Computed values

1. Si2BP (space group I-42d): Boltzmann equation in r²SCAN+rVV10 proportion of κL due to wave-like phonon tunnelling at 300 K (Boltzmann equation, r2SCAN) 0.00 %, max/min LTC anisotropy at 300 K (DFT-r2SCAN + BTE) 1.01, smallest eigenvalue of the κL tensor at 300 K (r2SCAN-BTE) 163.01 W/mK, mean ratio of phonon line width to phonon frequency at 300 K (DFT-BTE, r2SCAN) 0.20 %, r2SCAN BTE lattice thermal conductivity at 300 K, averaged over x, y and z 163.76 W/mK
2. Cu2CdSiTe2S2 (space group #5): Boltzmann equation in r²SCAN proportion of κL due to wave-like phonon tunnelling at 300 K (Boltzmann equation, r2SCAN) 1.93 %, max/min LTC anisotropy at 300 K (DFT-r2SCAN + BTE) 1.12, smallest eigenvalue of the κL tensor at 300 K (r2SCAN-BTE) 3.46 W/mK, mean ratio of phonon line width to phonon frequency at 300 K (DFT-BTE, r2SCAN) 2.71 %, mean phonon thermal conductivity at 300 K calculated with the r2SCAN functional 3.73 W/mK
3. ordered Hf0.5Zr0.5Se0.5S2.5 (space group #6): Boltzmann equation in r²SCAN+rVV10 proportion of κL due to wave-like phonon tunnelling at 300 K (Boltzmann equation, r2SCAN) 1.22 %, κ_lat anisotropy (most conductive over least conductive direction) at T = 300 K in r2SCAN with a dispersion correction 11.5, smallest eigenvalue of the κL tensor at 300 K (r2SCAN-BTE) 1.46 W/mK, mode-averaged phonon linewidth normalized by frequency at 300 K in r2SCAN with van der Waals corrections 1.3 %, r2SCAN BTE lattice thermal conductivity at 300 K, averaged over x, y and z 8.98 W/mK
4. CsTe4 (space group #14): Boltzmann equation in r²SCAN proportion of κL due to wave-like phonon tunnelling at 300 K (Boltzmann equation, r2SCAN) 29.29 %, max/min LTC anisotropy at 300 K (DFT-r2SCAN + BTE) 1.65, smallest eigenvalue of the κL tensor at 300 K (r2SCAN-BTE) 0.23 W/mK, mean ratio of phonon line width to phonon frequency at 300 K (DFT-BTE, r2SCAN) 4.79 %, r2SCAN BTE lattice thermal conductivity at 300 K, averaged over x, y and z 0.32 W/mK, direction-averaged κL (r2SCAN, 300 K, 20 nm grains) 0.232 W/mK
5. 1T-HfS2 (space group #164): Boltzmann equation in r²SCAN+rVV10 proportion of κL due to wave-like phonon tunnelling at 300 K (Boltzmann equation, r2SCAN) 1.00 %, smallest eigenvalue of the κL tensor at 300 K (r2SCAN-BTE) 2.96 W/mK, mean ratio of phonon line width to phonon frequency at 300 K (DFT-BTE, r2SCAN) 2.80 %, average lattice thermal conductivity at 300 K (r2SCAN+rVV10) 13.62 W/mK
6. BeCdGe2Sb4 (space group #82): Boltzmann equation in r²SCAN proportion of κL due to wave-like phonon tunnelling at 300 K (Boltzmann equation, r2SCAN) 0.30 %, max/min LTC anisotropy at 300 K (DFT-r2SCAN + BTE) 1.24, smallest eigenvalue of the κL tensor at 300 K (r2SCAN-BTE) 10.27 W/mK, mean ratio of phonon line width to phonon frequency at 300 K (DFT-BTE, r2SCAN) 0.69 %, mean phonon thermal conductivity at 300 K calculated with the r2SCAN functional 11.9 W/mK
7. ordered Mg0.75Cd0.25Se (space group #215): Boltzmann equation in r²SCAN+rVV10 proportion of κL due to wave-like phonon tunnelling at 300 K (Boltzmann equation, r2SCAN) 1.50 %, max/min LTC anisotropy at 300 K (DFT-r2SCAN + BTE) 1.00, lowest directional κL at 300 K (r2SCAN+vdW) 8.50 W/mK, mean ratio of phonon line width to phonon frequency at 300 K (DFT-BTE, r2SCAN) 0.84 %, r2SCAN BTE lattice thermal conductivity at 300 K, averaged over x, y and z 8.50 W/mK
8. Ag2ZnGeTe4 (space group I-4): Boltzmann equation in r²SCAN proportion of κL due to wave-like phonon tunnelling at 300 K (Boltzmann equation, r2SCAN) 6.04 %, max/min LTC anisotropy at 300 K (DFT-r2SCAN + BTE) 1.02, smallest eigenvalue of the κL tensor at 300 K (r2SCAN-BTE) 1.38 W/mK, mean ratio of phonon line width to phonon frequency at 300 K (DFT-BTE, r2SCAN) 3.85 %, r2SCAN BTE lattice thermal conductivity at 300 K, averaged over x, y and z 1.39 W/mK
9. ordered Hg0.2Cd0.8Se (space group #160): Boltzmann equation in r²SCAN+rVV10 proportion of κL due to wave-like phonon tunnelling at 300 K (Boltzmann equation, r2SCAN) 9.33 %, max/min LTC anisotropy at 300 K (DFT-r2SCAN + BTE) 1.81, smallest eigenvalue of the κL tensor at 300 K (r2SCAN-BTE) 0.80 W/mK, mean ratio of phonon line width to phonon frequency at 300 K (DFT-BTE, r2SCAN) 5.02 %, r2SCAN BTE lattice thermal conductivity at 300 K, averaged over x, y and z 1.23 W/mK
10. ScGeTe4 (space group #36): Boltzmann equation in r²SCAN+rVV10 (remark: relaxed again to a volume 10% larger than its try's) proportion of κL due to wave-like phonon tunnelling at 300 K (Boltzmann equation, r2SCAN) 3.24 %, mode-averaged phonon linewidth normalized by frequency at 300 K in r2SCAN with van der Waals corrections 1.7 %
11. AgGaGeS4 (space group #82): Boltzmann equation in r²SCAN proportion of κL due to wave-like phonon tunnelling at 300 K (Boltzmann equation, r2SCAN) 3.26 %, max/min LTC anisotropy at 300 K (DFT-r2SCAN + BTE) 1.10, smallest eigenvalue of the κL tensor at 300 K (r2SCAN-BTE) 2.53 W/mK, mean ratio of phonon line width to phonon frequency at 300 K (DFT-BTE, r2SCAN) 2.00 %, r2SCAN BTE lattice thermal conductivity at 300 K, averaged over x, y and z 2.62 W/mK [observed: AgGaGeS4 (Fdd2): thermal conductivity 0.399 W/(m K) (single crystal, 298 K)]
12. LaNb3O9 (space group #11): Boltzmann equation in r²SCAN proportion of κL due to wave-like phonon tunnelling at 300 K (Boltzmann equation, r2SCAN) 27.60 %, ratio of the largest to the smallest principal lattice thermal conductivity at 300 K calculated with r2SCAN 1.65, lattice thermal conductivity along the least conductive direction at 300 K (r2SCAN) 1.25 W/mK, average frequency-normalised phonon broadening at 300 K at the r2SCAN level 3.9 %, r2SCAN BTE lattice thermal conductivity at 300 K, averaged over x, y and z 1.62 W/mK
13. Sr2GeSe2S2 (space group #40): Boltzmann equation in r²SCAN proportion of κL due to wave-like phonon tunnelling at 300 K (Boltzmann equation, r2SCAN) 14.45 %, max/min LTC anisotropy at 300 K (DFT-r2SCAN + BTE) 1.03, smallest eigenvalue of the κL tensor at 300 K (r2SCAN-BTE) 0.90 W/mK, mean ratio of phonon line width to phonon frequency at 300 K (DFT-BTE, r2SCAN) 2.82 %, mean phonon thermal conductivity at 300 K calculated with the r2SCAN functional 0.918 W/mK
14. geikielite (MgTiO3) (space group R-3): Boltzmann equation in r²SCAN proportion of κL due to wave-like phonon tunnelling at 300 K (Boltzmann equation, r2SCAN) 5.00 %, max/min LTC anisotropy at 300 K (DFT-r2SCAN + BTE) 1.08, smallest eigenvalue of the κL tensor at 300 K (r2SCAN-BTE) 11.33 W/mK, mean ratio of phonon line width to phonon frequency at 300 K (DFT-BTE, r2SCAN) 1.80 %, r2SCAN BTE lattice thermal conductivity at 300 K, averaged over x, y and z 11.95 W/mK, direction-averaged κL (r2SCAN, 300 K, 20 nm grains) 4.84 W/mK [observed: thermal conductivity 6.7 W/(m K) (ceramic, 298 K, 1.7% porosity)]
15. Cd2ZnTe2S (space group #36): Boltzmann equation in r²SCAN+rVV10 proportion of κL due to wave-like phonon tunnelling at 300 K (Boltzmann equation, r2SCAN) 2.39 %, max/min LTC anisotropy at 300 K (DFT-r2SCAN + BTE) 1.19, smallest eigenvalue of the κL tensor at 300 K (r2SCAN-BTE) 3.19 W/mK, mean ratio of phonon line width to phonon frequency at 300 K (DFT-BTE, r2SCAN) 1.51 %, r2SCAN BTE lattice thermal conductivity at 300 K, averaged over x, y and z 3.57 W/mK
16. Y2MgSe4 (space group #227): Boltzmann equation in r²SCAN proportion of κL due to wave-like phonon tunnelling at 300 K (Boltzmann equation, r2SCAN) 3.17 %, max/min LTC anisotropy at 300 K (DFT-r2SCAN + BTE) 1.00, smallest eigenvalue of the κL tensor at 300 K (r2SCAN-BTE) 5.96 W/mK, mean ratio of phonon line width to phonon frequency at 300 K (DFT-BTE, r2SCAN) 1.05 %, mean phonon thermal conductivity at 300 K calculated with the r2SCAN functional 5.96 W/mK
17. BiSe2 (space group C2/m): Boltzmann equation in r²SCAN+rVV10 proportion of κL due to wave-like phonon tunnelling at 300 K (Boltzmann equation, r2SCAN) 10.80 %, κ_lat anisotropy (most conductive over least conductive direction) at T = 300 K in r2SCAN with a dispersion correction 3.88, smallest eigenvalue of the κL tensor at 300 K (r2SCAN-BTE) 0.51 W/mK, mode-averaged phonon linewidth normalized by frequency at 300 K in r2SCAN with van der Waals corrections 3.8 %, r2SCAN BTE lattice thermal conductivity at 300 K, averaged over x, y and z 1.21 W/mK
18. Ba3Si6O9N4 (space group #143): Boltzmann equation in r²SCAN proportion of κL due to wave-like phonon tunnelling at 300 K (Boltzmann equation, r2SCAN) 9.57 %, max/min LTC anisotropy at 300 K (DFT-r2SCAN + BTE) 1.41, smallest eigenvalue of the κL tensor at 300 K (r2SCAN-BTE) 2.58 W/mK, mean ratio of phonon line width to phonon frequency at 300 K (DFT-BTE, r2SCAN) 1.62 %, mean phonon thermal conductivity at 300 K calculated with the r2SCAN functional 3.28 W/mK
19. half-Heusler HfPdSn (space group #216): Boltzmann equation in r²SCAN proportion of κL due to wave-like phonon tunnelling at 300 K (Boltzmann equation, r2SCAN) 0.43 %, max/min LTC anisotropy at 300 K (DFT-r2SCAN + BTE) 1.00, smallest eigenvalue of the κL tensor at 300 K (r2SCAN-BTE) 15.42 W/mK, mean ratio of phonon line width to phonon frequency at 300 K (DFT-BTE, r2SCAN) 0.58 %, r2SCAN BTE lattice thermal conductivity at 300 K, averaged over x, y and z 15.42 W/mK
20. double perovskite Ba2InTaO6: Boltzmann equation in r²SCAN proportion of κL due to wave-like phonon tunnelling at 300 K (Boltzmann equation, r2SCAN) 5.75 %, max/min LTC anisotropy at 300 K (DFT-r2SCAN + BTE) 1.00, smallest eigenvalue of the κL tensor at 300 K (r2SCAN-BTE) 6.65 W/mK, average frequency-normalised phonon broadening at 300 K at the r2SCAN level 2.1 %, r2SCAN BTE lattice thermal conductivity at 300 K, averaged over x, y and z 6.65 W/mK
21. Cd4BeSe5 (space group #82): Boltzmann equation in r²SCAN+rVV10 proportion of κL due to wave-like phonon tunnelling at 300 K (Boltzmann equation, r2SCAN) 2.60 %, max/min LTC anisotropy at 300 K (DFT-r2SCAN + BTE) 1.24, smallest eigenvalue of the κL tensor at 300 K (r2SCAN-BTE) 3.33 W/mK, mean ratio of phonon line width to phonon frequency at 300 K (DFT-BTE, r2SCAN) 1.44 %, r2SCAN BTE lattice thermal conductivity at 300 K, averaged over x, y and z 3.87 W/mK
22. LaScGe2O7 (space group #5): Boltzmann equation in r²SCAN proportion of κL due to wave-like phonon tunnelling at 300 K (Boltzmann equation, r2SCAN) 9.09 %, max/min LTC anisotropy at 300 K (DFT-r2SCAN + BTE) 1.59, smallest eigenvalue of the κL tensor at 300 K (r2SCAN-BTE) 2.99 W/mK, mean ratio of phonon line width to phonon frequency at 300 K (DFT-BTE, r2SCAN) 2.28 %, mean phonon thermal conductivity at 300 K calculated with the r2SCAN functional 3.83 W/mK
23. monoclinic Cu2SiS3: Boltzmann equation in r²SCAN proportion of κL due to wave-like phonon tunnelling at 300 K (Boltzmann equation, r2SCAN) 3.42 %, max/min LTC anisotropy at 300 K (DFT-r2SCAN + BTE) 1.20, smallest eigenvalue of the κL tensor at 300 K (r2SCAN-BTE) 4.23 W/mK, mean ratio of phonon line width to phonon frequency at 300 K (DFT-BTE, r2SCAN) 3.80 %, r2SCAN BTE lattice thermal conductivity at 300 K, averaged over x, y and z 4.54 W/mK [observed: thermal conductivity 1.2 W/(m K) (low-temperature allotrope, polycrystal, 298 K)]
24. BaLu2O4 (space group Pnma): Boltzmann equation in r²SCAN proportion of κL due to wave-like phonon tunnelling at 300 K (Boltzmann equation, r2SCAN) 5.61 %, max/min LTC anisotropy at 300 K (DFT-r2SCAN + BTE) 2.34, smallest eigenvalue of the κL tensor at 300 K (r2SCAN-BTE) 4.68 W/mK, mean ratio of phonon line width to phonon frequency at 300 K (DFT-BTE, r2SCAN) 2.09 %, r2SCAN BTE lattice thermal conductivity at 300 K, averaged over x, y and z 6.98 W/mK, direction-averaged κL (r2SCAN, 300 K, 20 nm grains) 2.93 W/mK